r2SCAN meta-GGA run on Li3ScCd4 (space group P4/mmm) finished: minimum lithium–cadmium bond distance d_min = 2.85 Å, minimum scandium–cadmium bond distance d_min = 3.07 Å
r2SCAN meta-GGA run on MgAl6O10 (space group Cm) finished: minimum aluminum–oxygen bond distance d_min = 1.73 Å, minimum magnesium–oxygen bond distance d_min = 1.88 Å